DFT results

Within PBEsol on HSE06 geometries, Sc replacing Al next to B replacing Al in wurtzite AlN (charge +1, spin 1/2, about Cs symmetry, nucleus: Al with 4 N at 1.87 to 1.93 Å, 1.93 Å from the atom with the most spin) is found to have a quadrupole coupling eQVzz/h of ²⁷Al of 5.53 MHz and a net spin on the atom (in its Voronoi cell) of 0.002 electrons.